Within r²SCAN, MnPd6Au5 (Cmmm) is found to have a total magnetic moment per atom of 0.00 μB per atom.
Within r²SCAN, Ru2OF5 (P3121) is found to have a total magnetic moment per atom of 0.04 μB per atom.
AgCoF5 (C2/c) was studied in r²SCAN+U, where its total magnetic moment per atom equals 0.00 μB per atom.
Within r²SCAN, ZrNiPt6 (C2/m) is found to have a total magnetic moment per atom of 0.13 μB per atom.